r²SCAN run on 4H-SiC [P6_3mc], Cl dopant on a C site neighboring a C-site vacancy finished: binding energy (energy released on pairing) for Cl_C^••• + V_C^× → (Cl_C-V_C)^••• = 1.47 eV, binding energy (energy released on pairing) for Cl_C^•• + V_C^× → (Cl_C-V_C)^•• = 2.21 eV
DD-RSH-CAM run on Ca2LaNbO6 [Pc], O-site vacancy, position 2a, x/a = 0.39, y/b = 0.43, z/c = 0.19 (remark: further charges may be stable) finished: double donor level (+/2+) above E_v = 4.43 eV, double donor level (+/2+) below E_c = 1.98 eV, donor level (0/+) above E_v = 5.14 eV, donor level (0/+) below E_c = 1.27 eV
r2SCAN+rVV10 with HSE06 band edges run on Sr2Si2Se5 [P2_1/c], F dopant on a Se site, site 4e, (x, y, z) = (0.33, 0.51, 0.29), μ limit with the lowest defect E_form finished: ΔH_f (E_F = E_VBM + E_g/2) = 1.09 eV
r²SCAN run on La2WO6(100) slab [Pmn2_1], top layer 2 O, then O, La and W and, on the other side, top layer 2 O, then La2WO2 finished: average surface formation energy = 1.01 J/m^2, energy of occupied surface states above the valence band maximum = 0.34 eV, azimuthally averaged mean surface stress (tensile > 0) = 0.2 N/m